Relaxed structures from a DFT study of W on Si's site at the C core of the basal 90° Shockley partial in SiC (P63mc)

They can include metastable forms and reference structures, such as a clean host or a free molecule. Learned potentials proposed many of the starting structures, and made any amorphous part.

The defect in the dipole's cell (C448Si447W, charge +1, net moment 1 μB), relaxed in r2SCAN:
896
Lattice="19.5304 -20.1947 -1.4829 17.7455 20.1947 1.5496 0 0 12.3107" pbc="T T T"
C 7.019 -2.976 -0.074
Si 5.319 -2.278 -0.079
C 19.103 -17.971 -0.025
Si 20.898 -17.345 -0.021
C 20.984 -15.452 0
C 15.689 -15.424 -0.01
Si 17.461 -14.801 -0.002
Si 22.774 -14.825 0.009
C 17.499 -12.908 0.017
C 22.815 -12.922 0.03
Si 15.736 -12.276 0.016
Si 21.04 -12.285 0.026
Si 26.389 -12.31 0.05
C 10.428 -10.414 0.023
C 15.736 -10.396 0.032
C 21.052 -10.391 0.042
Si 13.963 -9.779 0.031
Si 19.272 -9.759 0.041
C 8.647 -7.949 0.008
C 13.941 -7.899 0.046
Si 10.42 -7.356 0.036
C 31.811 -5.316 0.03
Si 6.937 -4.864 -0.031
Si 28.178 -4.574 0.037
C 33.734 -2.811 -0.001
C 28.168 -2.601 0.002
Si 31.965 -2.149 -0.019
C 26.399 -10.395 0.054
Si 24.618 -9.745 0.052
C 19.25 -7.863 0.057
C 24.615 -7.83 0.065
C 29.972 -7.823 0.053
Si 15.697 -7.259 0.054
Si 21.022 -7.23 0.064
Si 26.398 -7.175 0.067
C 10.41 -5.502 0.054
C 15.644 -5.375 0.075
C 20.968 -5.339 0.083
C 26.383 -5.255 0.08
Si 12.138 -4.812 0.066
Si 17.393 -4.728 0.081
Si 22.737 -4.692 0.092
C 12.073 -2.922 0.096
C 17.278 -2.835 0.103
C 22.62 -2.799 0.121
Si 10.309 -2.369 0.084
Si 15.484 -2.219 0.107
Si 20.794 -2.187 0.112
Si 26.224 -2.074 0.131
C 15.258 -0.333 0.13
C 20.576 -0.303 0.131
Si 18.772 0.323 0.117
C 9.983 -0.503 0.163
Si 13.436 0.28 0.157
Si 24.047 0.37 0.191
C 25.841 -0.22 0.299
C 29.62 -0.194 1.304
C 7.816 -0.609 1.436
C 2.914 -0.322 1.433
Si 4.733 0.281 1.407
Si 31.41 0.387 1.428
Si 18.243 -17.333 1.516
C 23.656 -15.471 1.545
C 18.328 -15.442 1.535
Si 14.832 -14.776 1.532
Si 20.108 -14.811 1.542
Si 7.768 -7.35 1.542
C 7.778 -5.484 1.53
C 4.429 -2.887 1.473
C 30.997 -2.758 1.533
Si 7.825 -2.464 1.521
Si 2.702 -2.221 1.468
Si 34.666 -2.185 1.532
Si 29.207 -2.05 1.502
C 34.878 -0.292 1.495
Si 36.679 0.333 1.511
C 4.94 2.177 1.453
C 31.586 2.275 1.501
Si 6.762 2.792 1.5
Si 33.359 2.882 1.517
Si 28.166 3.021 1.526
C 6.82 4.686 1.51
C 28.179 4.869 1.541
Si 29.948 5.451 1.54
Si 10.43 10.442 1.544
C 15.798 12.31 1.533
C 21.099 12.283 1.539
Si 17.582 12.93 1.532
Si 22.871 12.882 1.54
Si 12.241 12.977 1.53
C 17.642 14.823 1.513
C 22.909 14.764 1.52
Si 19.431 15.447 1.51
Si 14.096 15.486 1.508
C 19.552 17.346 1.483
Si 17.806 17.994 1.481
C 14.857 -12.893 1.551
C 20.151 -12.913 1.561
C 25.488 -12.94 1.583
Si 13.091 -12.271 1.551
Si 18.382 -12.282 1.559
Si 23.71 -12.29 1.574
C 13.087 -10.404 1.565
C 18.388 -10.394 1.575
C 23.725 -10.388 1.587
Si 11.313 -9.805 1.564
Si 16.613 -9.764 1.574
Si 21.941 -9.753 1.585
Si 27.291 -9.744 1.596
C 11.301 -7.941 1.573
C 16.588 -7.875 1.59
C 21.928 -7.85 1.6
C 27.295 -7.817 1.602
Si 13.053 -7.295 1.584
Si 18.352 -7.242 1.598
Si 23.706 -7.208 1.606
Si 29.079 -7.168 1.591
C 13.014 -5.417 1.605
C 18.294 -5.355 1.617
C 23.665 -5.31 1.625
C 29.091 -5.235 1.578
Si 9.541 -4.895 1.585
Si 14.75 -4.75 1.615
Si 20.054 -4.713 1.625
Si 30.922 -4.658 1.566
Si 25.445 -4.644 1.63
C 9.546 -3.031 1.626
C 14.641 -2.856 1.639
C 19.933 -2.82 1.647
Si 12.853 -2.258 1.649
Si 18.126 -2.201 1.643
C 10.502 2.098 1.629
C 15.939 2.202 1.633
C 21.25 2.229 1.639
C 26.431 2.39 1.637
Si 12.311 2.772 1.631
Si 17.704 2.838 1.629
Si 22.988 2.876 1.641
C 12.239 4.674 1.594
C 17.616 4.726 1.604
C 22.922 4.761 1.608
Si 8.632 5.296 1.562
Si 14.026 5.334 1.596
Si 19.381 5.365 1.603
Si 24.664 5.431 1.595
C 8.638 7.222 1.554
C 13.993 7.241 1.575
C 19.34 7.257 1.582
C 24.643 7.301 1.577
C 29.954 7.321 1.559
Si 12.208 7.87 1.568
Si 17.56 7.879 1.576
Si 22.869 7.893 1.579
Si 28.18 7.921 1.562
C 12.207 9.781 1.551
C 17.55 9.77 1.558
C 22.856 9.766 1.564
Si 15.776 10.408 1.551
Si 21.088 10.394 1.558
Si 26.397 10.379 1.567
C 25.351 -2.745 1.667
Si 23.487 -2.156 1.665
C 12.53 -0.377 1.708
C 17.918 -0.315 1.656
C 23.219 -0.279 1.716
Si 16.106 0.309 1.662
Si 21.42 0.338 1.674
Si 10.628 0.189 1.767
Si 26.623 0.545 1.88
Si 28.832 0.549 2.808
C 6.97 -3.02 3.048
Si 5.293 -2.275 3.02
C 5.493 -0.368 2.972
C 32.236 -0.262 2.981
Si 2.055 0.32 2.983
Si 7.274 0.253 2.952
Si 34.033 0.349 3.029
C 7.644 2.117 3.021
C 2.237 2.21 2.999
C 29.008 2.395 3.043
Si 4.045 2.828 3.002
Si 30.767 2.944 3.047
Si 16.775 15.464 3.048
C 16.892 17.362 3.024
C 19.101 -17.971 3.055
Si 20.895 -17.345 3.061
C 20.983 -15.452 3.079
C 15.689 -15.424 3.068
Si 17.462 -14.801 3.076
Si 22.772 -14.824 3.088
C 17.499 -12.908 3.095
C 22.815 -12.92 3.108
Si 15.736 -12.276 3.093
Si 21.04 -12.285 3.104
Si 26.388 -12.308 3.129
C 10.428 -10.414 3.099
C 15.735 -10.396 3.109
C 21.052 -10.39 3.12
C 26.399 -10.394 3.132
Si 13.963 -9.778 3.107
Si 19.271 -9.759 3.118
Si 24.618 -9.745 3.13
C 8.647 -7.949 3.085
C 13.94 -7.898 3.121
C 19.25 -7.863 3.134
C 24.615 -7.83 3.142
C 29.972 -7.823 3.13
Si 10.417 -7.35 3.107
Si 15.696 -7.258 3.13
Si 21.022 -7.23 3.141
Si 26.398 -7.175 3.145
C 10.404 -5.492 3.124
C 15.642 -5.373 3.15
C 31.811 -5.316 3.108
Si 6.917 -4.881 3.07
Si 12.135 -4.812 3.147
Si 28.178 -4.574 3.115
C 33.734 -2.811 3.077
C 28.168 -2.601 3.08
Si 31.965 -2.149 3.059
C 34.205 2.239 3.054
Si 9.534 2.691 3.139
C 9.522 4.623 3.115
C 14.936 4.709 3.139
C 20.277 4.737 3.146
C 25.546 4.832 3.135
C 30.812 4.817 3.074
Si 5.924 5.345 3.051
Si 11.321 5.298 3.126
Si 16.712 5.353 3.138
Si 22.032 5.381 3.143
Si 27.301 5.466 3.091
C 11.31 7.22 3.106
C 16.671 7.251 3.118
C 21.996 7.267 3.121
C 27.295 7.327 3.099
Si 9.532 7.87 3.094
Si 14.886 7.874 3.111
Si 20.22 7.882 3.117
Si 25.52 7.912 3.112
C 9.537 9.79 3.084
C 14.882 9.773 3.093
C 20.206 9.766 3.099
C 25.511 9.774 3.106
Si 13.105 10.419 3.087
Si 18.437 10.402 3.093
Si 23.738 10.384 3.1
C 13.125 12.33 3.071
C 18.455 12.298 3.074
C 23.74 12.261 3.085
Si 14.918 12.945 3.068
Si 20.23 12.913 3.074
C 14.974 14.841 3.05
C 20.284 14.803 3.055
Si 22.063 15.409 3.055
C 20.968 -5.339 3.16
C 26.383 -5.255 3.158
Si 17.391 -4.727 3.157
Si 22.737 -4.692 3.169
C 12.066 -2.923 3.184
C 17.272 -2.834 3.178
C 22.62 -2.799 3.198
Si 10.302 -2.388 3.211
Si 15.475 -2.218 3.18
Si 20.794 -2.187 3.189
Si 26.224 -2.075 3.208
C 15.235 -0.333 3.2
C 20.576 -0.303 3.207
Si 13.398 0.277 3.232
Si 18.771 0.323 3.192
C 13.241 2.17 3.177
C 18.607 2.215 3.171
C 23.868 2.26 3.186
Si 15.021 2.817 3.167
Si 20.359 2.851 3.172
Si 25.57 2.97 3.173
Si 24.048 0.37 3.269
C 25.842 -0.22 3.376
C 9.829 -0.555 3.466
C 8.259 -0.559 4.228
C 29.621 -0.194 4.382
Si 7.87 -2.399 4.545
C 2.886 -0.321 4.531
Si 4.682 0.298 4.516
Si 31.41 0.386 4.506
C 4.918 2.188 4.542
C 17.997 19.89 4.535
Si 18.242 -17.332 4.596
C 23.653 -15.466 4.627
C 18.328 -15.441 4.613
Si 14.832 -14.776 4.609
Si 20.108 -14.811 4.621
C 14.857 -12.893 4.629
C 20.151 -12.913 4.639
Si 13.091 -12.271 4.628
Si 18.382 -12.282 4.637
C 13.087 -10.404 4.642
Si 11.312 -9.805 4.639
C 11.3 -7.94 4.646
Si 7.766 -7.36 4.622
C 7.778 -5.504 4.611
Si 30.923 -4.658 4.644
C 4.413 -2.887 4.56
C 30.998 -2.758 4.611
Si 2.691 -2.219 4.555
Si 34.665 -2.185 4.611
Si 29.207 -2.05 4.579
C 34.876 -0.292 4.575
Si 36.676 0.333 4.593
C 31.586 2.275 4.579
Si 6.752 2.795 4.561
Si 33.359 2.882 4.595
Si 28.166 3.021 4.603
C 6.812 4.69 4.59
C 28.179 4.869 4.619
Si 8.625 5.293 4.64
Si 29.948 5.451 4.618
C 8.636 7.222 4.632
C 29.954 7.321 4.637
Si 12.205 7.867 4.644
Si 28.18 7.921 4.639
C 12.206 9.779 4.627
C 17.55 9.77 4.635
C 22.856 9.766 4.641
Si 10.43 10.442 4.622
Si 15.776 10.408 4.629
Si 21.086 10.392 4.636
Si 26.397 10.379 4.643
C 15.798 12.31 4.61
C 21.094 12.278 4.617
Si 17.581 12.93 4.609
Si 22.865 12.875 4.621
Si 12.241 12.977 4.608
C 22.895 14.75 4.603
C 17.64 14.823 4.591
Si 19.428 15.447 4.589
Si 14.096 15.486 4.585
C 19.547 17.347 4.564
Si 17.802 17.994 4.56
C 25.487 -12.939 4.663
Si 23.71 -12.29 4.653
C 18.388 -10.394 4.653
C 23.724 -10.387 4.665
Si 16.613 -9.764 4.651
Si 21.941 -9.752 4.663
Si 27.291 -9.743 4.674
C 16.588 -7.875 4.666
C 21.927 -7.85 4.678
C 27.295 -7.817 4.68
Si 13.053 -7.297 4.66
Si 18.352 -7.242 4.674
Si 23.706 -7.208 4.684
Si 29.079 -7.168 4.668
C 13.016 -5.421 4.68
C 18.294 -5.355 4.693
C 23.665 -5.31 4.702
C 29.091 -5.235 4.656
Si 9.538 -4.916 4.67
Si 14.752 -4.752 4.692
Si 20.054 -4.713 4.702
Si 25.445 -4.644 4.707
C 9.547 -3.08 4.723
C 14.646 -2.858 4.717
C 19.933 -2.82 4.723
C 25.351 -2.745 4.744
Si 12.862 -2.26 4.731
Si 18.125 -2.201 4.717
Si 23.487 -2.156 4.742
C 17.916 -0.316 4.728
Si 16.102 0.309 4.731
C 10.501 2.088 4.708
C 15.938 2.202 4.708
C 21.251 2.229 4.716
C 26.431 2.39 4.714
Si 12.304 2.771 4.705
Si 17.704 2.837 4.704
Si 22.989 2.876 4.718
C 12.236 4.672 4.671
C 17.616 4.726 4.681
C 22.922 4.761 4.685
Si 14.023 5.333 4.672
Si 19.381 5.364 4.68
Si 24.665 5.431 4.672
C 13.992 7.24 4.652
C 19.34 7.257 4.659
C 24.643 7.301 4.655
Si 17.56 7.879 4.654
Si 22.869 7.893 4.656
C 12.553 -0.378 4.801
C 23.219 -0.279 4.793
Si 21.421 0.338 4.75
Si 10.681 0.19 4.913
Si 26.623 0.545 4.958
Si 7.472 0.214 5.857
Si 28.832 0.549 5.885
C 5.602 -0.361 5.99
C 19.101 -17.969 6.135
Si 20.895 -17.343 6.141
C 15.689 -15.424 6.145
Si 6.929 -4.861 6.133
C 7.001 -2.984 6.091
Si 5.321 -2.26 6.077
Si 31.965 -2.149 6.137
C 32.236 -0.262 6.06
Si 2.048 0.322 6.073
Si 34.033 0.349 6.109
C 7.677 2.11 6.068
C 2.232 2.214 6.083
C 34.205 2.239 6.133
C 29.008 2.395 6.121
Si 4.041 2.835 6.084
Si 30.767 2.944 6.125
Si 5.924 5.345 6.128
C 13.125 12.33 6.149
Si 14.918 12.945 6.146
C 14.973 14.841 6.128
C 20.28 14.802 6.134
Si 22.057 15.41 6.136
Si 16.774 15.464 6.126
C 16.891 17.363 6.105
C 20.982 -15.45 6.159
Si 17.461 -14.801 6.154
Si 22.772 -14.823 6.167
C 17.499 -12.908 6.172
C 22.814 -12.92 6.187
Si 15.736 -12.276 6.171
Si 21.04 -12.284 6.183
Si 26.389 -12.308 6.206
C 10.429 -10.416 6.176
C 15.736 -10.396 6.186
C 21.052 -10.39 6.197
C 26.399 -10.394 6.211
Si 13.963 -9.78 6.184
Si 19.271 -9.759 6.196
Si 24.618 -9.745 6.207
C 8.649 -7.955 6.164
C 13.941 -7.901 6.197
C 19.25 -7.863 6.211
C 24.615 -7.83 6.22
C 29.972 -7.823 6.208
Si 10.421 -7.36 6.186
Si 15.697 -7.26 6.207
Si 21.022 -7.23 6.219
Si 26.398 -7.175 6.222
C 10.412 -5.509 6.204
C 15.645 -5.375 6.226
C 20.968 -5.339 6.237
C 26.383 -5.255 6.236
C 31.811 -5.316 6.186
Si 12.141 -4.823 6.224
Si 17.394 -4.728 6.234
Si 22.737 -4.692 6.247
Si 28.178 -4.574 6.192
C 33.733 -2.811 6.156
C 28.168 -2.601 6.158
C 13.247 2.17 6.25
C 18.608 2.215 6.246
Si 9.546 2.696 6.209
Si 15.024 2.819 6.242
Si 20.36 2.851 6.249
C 9.528 4.628 6.192
C 14.937 4.711 6.216
C 20.277 4.737 6.224
C 25.546 4.832 6.212
C 30.812 4.817 6.152
Si 11.323 5.301 6.202
Si 16.713 5.354 6.215
Si 22.032 5.381 6.22
Si 27.301 5.466 6.168
C 11.311 7.222 6.184
C 16.672 7.252 6.195
C 21.996 7.267 6.199
C 27.295 7.327 6.177
Si 9.532 7.871 6.171
Si 14.887 7.874 6.188
Si 20.22 7.881 6.195
Si 25.52 7.911 6.19
C 9.537 9.791 6.161
C 14.882 9.773 6.17
C 20.206 9.765 6.178
C 25.511 9.773 6.183
Si 13.105 10.419 6.164
Si 18.437 10.401 6.171
Si 23.737 10.381 6.179
C 18.454 12.297 6.152
C 23.738 12.255 6.163
Si 20.229 12.912 6.153
C 12.084 -2.936 6.263
C 17.279 -2.835 6.254
C 22.62 -2.799 6.275
Si 10.322 -2.411 6.287
Si 15.486 -2.219 6.255
Si 20.794 -2.187 6.265
Si 26.224 -2.075 6.286
C 15.255 -0.333 6.277
C 20.577 -0.304 6.282
Si 13.431 0.278 6.308
Si 18.773 0.323 6.266
Si 24.047 0.37 6.346
C 23.867 2.26 6.264
Si 25.57 2.97 6.251
C 25.841 -0.22 6.454
C 9.892 -0.576 6.568
C 8.321 -0.561 7.252
C 29.62 -0.194 7.46
C 4.433 -2.877 7.627
Si 7.895 -2.394 7.601
Si 2.707 -2.217 7.627
C 2.933 -0.319 7.595
Si 4.759 0.294 7.556
Si 31.409 0.387 7.584
C 4.938 2.185 7.611
Si 6.773 2.779 7.61
C 19.543 17.346 7.648
Si 17.8 17.994 7.642
C 17.993 19.891 7.621
Si 18.241 -17.331 7.674
C 23.659 -15.472 7.703
C 18.327 -15.44 7.691
Si 14.832 -14.776 7.687
Si 20.107 -14.81 7.699
C 14.857 -12.894 7.706
C 20.151 -12.912 7.717
C 25.49 -12.945 7.74
Si 13.092 -12.272 7.706
Si 18.382 -12.282 7.715
Si 23.711 -12.292 7.73
C 13.089 -10.406 7.72
C 18.388 -10.394 7.731
C 23.725 -10.389 7.742
Si 11.314 -9.809 7.717
Si 16.613 -9.765 7.729
Si 21.941 -9.753 7.74
C 11.303 -7.947 7.725
C 16.588 -7.875 7.744
Si 7.766 -7.357 7.696
Si 13.057 -7.303 7.737
Si 29.079 -7.168 7.746
C 7.779 -5.499 7.681
C 29.091 -5.234 7.733
Si 9.544 -4.928 7.744
Si 30.922 -4.658 7.721
C 30.997 -2.758 7.689
Si 34.664 -2.185 7.69
Si 29.207 -2.05 7.657
C 34.876 -0.291 7.656
Si 36.676 0.334 7.675
C 31.586 2.275 7.657
Si 33.358 2.883 7.673
Si 28.166 3.021 7.681
C 6.821 4.681 7.662
C 12.241 4.675 7.748
C 28.179 4.869 7.696
Si 8.629 5.296 7.713
Si 14.027 5.335 7.749
Si 29.948 5.451 7.695
C 8.637 7.223 7.709
C 13.994 7.242 7.73
C 19.34 7.257 7.737
C 24.643 7.301 7.732
C 29.955 7.32 7.714
Si 12.207 7.869 7.72
Si 17.561 7.88 7.731
Si 22.869 7.892 7.734
Si 28.181 7.92 7.717
C 12.207 9.78 7.705
C 17.55 9.771 7.713
C 22.856 9.764 7.72
Si 10.43 10.442 7.699
Si 15.776 10.408 7.706
Si 21.088 10.393 7.713
Si 26.398 10.376 7.722
C 15.798 12.31 7.688
C 21.097 12.281 7.695
Si 17.581 12.93 7.688
Si 22.869 12.88 7.697
Si 12.241 12.977 7.685
C 17.639 14.823 7.67
C 22.904 14.758 7.679
Si 19.427 15.447 7.669
Si 14.096 15.486 7.664
Si 27.291 -9.743 7.752
C 21.927 -7.85 7.755
C 27.295 -7.817 7.758
Si 18.352 -7.243 7.752
Si 23.706 -7.208 7.762
C 13.024 -5.43 7.756
C 18.295 -5.355 7.77
C 23.664 -5.31 7.78
Si 14.758 -4.756 7.768
Si 20.055 -4.714 7.779
Si 25.444 -4.644 7.785
C 9.561 -3.096 7.796
C 14.662 -2.862 7.793
C 19.936 -2.821 7.801
C 25.35 -2.745 7.822
Si 12.885 -2.267 7.804
Si 18.13 -2.202 7.795
Si 23.486 -2.156 7.82
C 17.928 -0.317 7.804
Si 16.122 0.309 7.805
Si 21.419 0.338 7.828
C 10.519 2.081 7.782
C 15.945 2.203 7.783
C 21.249 2.229 7.794
C 26.43 2.39 7.792
Si 12.316 2.774 7.779
Si 17.707 2.838 7.781
Si 22.988 2.876 7.796
C 17.618 4.727 7.758
C 22.922 4.761 7.763
Si 19.383 5.365 7.758
Si 24.664 5.43 7.75
C 12.601 -0.38 7.874
C 23.218 -0.279 7.871
Si 10.745 0.176 7.986
Si 26.623 0.545 8.036
Si 7.519 0.222 8.892
Si 28.831 0.549 8.963
Si 5.335 -2.258 9.149
C 5.652 -0.363 9.061
C 32.235 -0.262 9.138
Si 2.077 0.322 9.139
C 7.699 2.112 9.14
C 19.103 -17.969 9.21
Si 20.899 -17.344 9.215
C 20.984 -15.451 9.234
C 15.688 -15.424 9.223
Si 17.461 -14.8 9.232
Si 22.774 -14.825 9.243
Si 15.736 -12.276 9.249
C 8.649 -7.954 9.239
Si 6.936 -4.861 9.204
C 7.015 -2.978 9.155
C 33.733 -2.811 9.234
C 28.168 -2.601 9.235
Si 31.964 -2.149 9.215
Si 34.031 0.35 9.186
C 2.244 2.213 9.158
C 34.204 2.24 9.211
C 29.008 2.395 9.199
Si 4.054 2.827 9.154
Si 30.766 2.944 9.203
C 30.812 4.817 9.23
Si 5.929 5.336 9.2
Si 27.301 5.466 9.246
Si 9.534 7.872 9.247
C 9.537 9.791 9.239
C 14.882 9.774 9.248
Si 13.106 10.42 9.241
Si 18.438 10.402 9.249
C 13.125 12.33 9.227
C 18.456 12.299 9.23
C 23.739 12.256 9.239
Si 14.918 12.945 9.224
Si 20.232 12.915 9.23
C 14.973 14.841 9.206
C 20.286 14.805 9.211
Si 22.065 15.417 9.209
Si 16.773 15.464 9.205
C 16.89 17.362 9.184
C 17.499 -12.907 9.25
C 22.815 -12.922 9.264
Si 21.04 -12.285 9.26
Si 26.39 -12.309 9.283
C 10.43 -10.415 9.255
C 15.736 -10.396 9.264
C 21.052 -10.391 9.275
C 26.399 -10.395 9.288
Si 13.963 -9.78 9.263
Si 19.271 -9.759 9.273
Si 24.619 -9.745 9.285
C 13.941 -7.901 9.278
C 19.25 -7.863 9.289
C 24.615 -7.83 9.298
C 29.972 -7.823 9.286
Si 10.423 -7.364 9.264
Si 15.697 -7.26 9.286
Si 21.022 -7.23 9.296
Si 26.398 -7.175 9.3
C 10.419 -5.514 9.28
C 15.646 -5.376 9.306
C 20.968 -5.339 9.315
C 26.382 -5.255 9.313
C 31.811 -5.316 9.263
Si 12.152 -4.833 9.299
Si 17.395 -4.729 9.313
Si 22.737 -4.692 9.325
Si 28.178 -4.574 9.27
C 12.113 -2.954 9.333
C 17.284 -2.836 9.333
Si 10.362 -2.443 9.344
Si 15.494 -2.221 9.334
Si 20.794 -2.187 9.344
C 15.284 -0.334 9.349
Si 18.773 0.322 9.347
C 13.264 2.175 9.322
C 18.607 2.215 9.326
C 23.867 2.26 9.342
Si 9.569 2.71 9.275
Si 15.035 2.824 9.317
Si 20.359 2.851 9.327
Si 25.57 2.97 9.329
C 9.535 4.635 9.265
C 14.943 4.714 9.293
C 20.277 4.737 9.302
C 25.546 4.832 9.29
Si 11.33 5.307 9.277
Si 16.716 5.356 9.292
Si 22.032 5.381 9.298
C 11.313 7.226 9.261
C 16.674 7.254 9.273
C 21.996 7.267 9.277
C 27.296 7.327 9.254
Si 14.889 7.876 9.265
Si 20.221 7.882 9.273
Si 25.52 7.91 9.268
C 20.207 9.766 9.255
C 25.511 9.771 9.262
Si 23.737 10.382 9.256
C 22.62 -2.799 9.354
Si 26.224 -2.074 9.364
C 20.577 -0.304 9.362
Si 13.479 0.283 9.371
Si 24.046 0.369 9.424
C 25.84 -0.22 9.532
C 9.979 -0.613 9.588
C 8.497 -0.59 10.221
C 29.619 -0.194 10.538
Si 4.794 0.286 10.627
Si 18.242 -17.332 10.749
C 4.438 -2.882 10.696
Si 7.918 -2.422 10.665
Si 2.712 -2.218 10.701
Si 29.206 -2.05 10.735
C 2.949 -0.321 10.671
C 34.879 -0.291 10.729
Si 36.68 0.334 10.746
Si 31.408 0.387 10.662
C 4.952 2.178 10.689
C 31.585 2.275 10.735
Si 6.775 2.773 10.67
C 6.829 4.673 10.742
C 17.642 14.824 10.747
Si 19.431 15.449 10.745
Si 14.096 15.486 10.741
C 19.552 17.348 10.72
Si 17.807 17.994 10.717
C 18.01 19.891 10.694
C 23.66 -15.474 10.778
C 18.328 -15.441 10.768
Si 14.832 -14.776 10.765
Si 20.108 -14.811 10.775
C 14.857 -12.893 10.784
C 20.151 -12.913 10.795
C 25.49 -12.945 10.815
Si 13.091 -12.272 10.784
Si 18.382 -12.282 10.793
Si 23.711 -12.292 10.807
C 13.088 -10.405 10.799
C 18.388 -10.394 10.808
C 23.725 -10.389 10.82
Si 11.313 -9.807 10.797
Si 16.613 -9.765 10.807
Si 21.941 -9.753 10.818
Si 27.291 -9.743 10.829
C 11.301 -7.943 10.807
C 16.588 -7.875 10.823
C 21.928 -7.85 10.833
C 27.295 -7.817 10.835
Si 7.767 -7.357 10.772
Si 13.056 -7.3 10.82
Si 18.352 -7.243 10.831
Si 23.706 -7.208 10.839
Si 29.079 -7.168 10.824
C 7.783 -5.498 10.755
C 13.022 -5.426 10.841
C 29.091 -5.235 10.811
Si 9.55 -4.932 10.819
Si 14.758 -4.755 10.848
Si 30.922 -4.658 10.799
C 30.997 -2.758 10.767
Si 34.666 -2.185 10.766
C 10.544 2.101 10.84
Si 12.335 2.787 10.848
Si 33.358 2.883 10.751
Si 28.166 3.021 10.759
C 12.25 4.684 10.824
C 17.617 4.727 10.837
C 22.922 4.761 10.841
C 28.179 4.869 10.774
Si 8.636 5.298 10.787
Si 14.033 5.34 10.826
Si 19.382 5.365 10.836
Si 24.664 5.43 10.828
Si 29.948 5.451 10.773
C 8.638 7.223 10.786
C 13.996 7.245 10.807
C 19.34 7.258 10.815
C 24.643 7.301 10.811
C 29.955 7.321 10.792
Si 12.21 7.872 10.797
Si 17.561 7.88 10.809
Si 22.869 7.892 10.812
Si 28.18 7.92 10.795
C 12.207 9.782 10.783
C 17.55 9.771 10.791
C 22.856 9.765 10.797
Si 10.43 10.443 10.777
Si 15.777 10.409 10.784
Si 21.088 10.394 10.791
Si 26.398 10.376 10.799
C 15.799 12.31 10.766
C 21.099 12.282 10.772
Si 17.582 12.93 10.765
Si 22.871 12.882 10.773
Si 12.241 12.977 10.763
C 22.909 14.762 10.753
C 18.295 -5.355 10.85
C 23.665 -5.31 10.858
Si 20.054 -4.714 10.858
Si 25.444 -4.644 10.863
C 9.576 -3.106 10.855
C 14.663 -2.862 10.873
C 19.935 -2.821 10.88
C 25.35 -2.745 10.9
Si 12.889 -2.265 10.878
Si 18.129 -2.202 10.876
Si 23.486 -2.156 10.898
C 12.655 -0.374 10.917
C 17.924 -0.317 10.888
C 23.218 -0.279 10.949
Si 16.115 0.309 10.892
Si 21.419 0.338 10.907
C 15.941 2.203 10.865
C 21.249 2.229 10.872
C 26.43 2.39 10.87
Si 17.706 2.838 10.861
Si 22.988 2.876 10.874
Si 10.843 0.199 10.984
Si 26.623 0.545 11.114
Si 28.831 0.549 12.041
W 7.787 0.188 12.053
C 5.629 -0.4 12.16
C 32.236 -0.262 12.214
Si 2.07 0.32 12.209
C 2.244 2.211 12.231
Si 4.054 2.826 12.231
Si 34.033 0.35 12.262
C 7.735 2.168 12.261
C 34.205 2.24 12.288
C 29.008 2.395 12.276
Si 30.766 2.944 12.281
C 9.545 4.647 12.342
C 30.812 4.817 12.308
Si 5.929 5.337 12.28
Si 27.301 5.466 12.324
C 11.316 7.229 12.339
C 27.295 7.327 12.332
Si 9.534 7.872 12.326
Si 14.888 7.876 12.345
Si 25.52 7.911 12.346
C 9.537 9.791 12.316
C 14.882 9.774 12.326
C 20.207 9.767 12.333
C 25.511 9.773 12.34
Si 13.106 10.42 12.32
Si 18.438 10.402 12.327
Si 23.737 10.383 12.333
C 13.126 12.33 12.304
C 18.456 12.299 12.307
C 23.739 12.258 12.317
Si 14.918 12.945 12.302
Si 20.232 12.915 12.307
C 14.974 14.841 12.283
C 20.288 14.805 12.287
Si 22.067 15.414 12.282
Si 16.775 15.464 12.281
C 16.893 17.362 12.259
C 13.247 2.173 12.409
C 18.606 2.215 12.405
C 23.867 2.26 12.42
Si 9.627 2.741 12.359
Si 15.026 2.82 12.4
Si 20.359 2.851 12.406
Si 25.57 2.97 12.406
C 14.939 4.712 12.372
C 20.277 4.737 12.38
C 25.546 4.832 12.368
Si 11.34 5.314 12.356
Si 16.714 5.355 12.371
Si 22.032 5.381 12.376
C 16.673 7.253 12.351
C 21.996 7.267 12.355
Si 20.221 7.882 12.351
C 18.006 19.89 13.765
